Q: What does rev-vdW-DF2 give for the reaction CHCHNCH* → CHCHN* + CH* on Al-terminated NiAl(100)?
A: The N-C distance in the transition state (breaking bond) is 2.16 Å, the magnitude of the transition state's imaginary frequency (rigid slab) is 324 cm-1, the net Bader charge on the adsorbate in the transition state is -3.38 e and the zero-point correction to the forward barrier is -0.06 eV.

Q: What does rev-vdW-DF2 give for the reaction CHNC* → CH* + CN* on Pt(111)?
A: The N-C distance in the transition state (breaking bond) is 1.85 Å, the magnitude of the transition state's imaginary frequency (rigid slab) is 556 cm-1, the net Bader charge on the adsorbate in the transition state is -0.43 e and the zero-point correction to the forward barrier is -0.07 eV.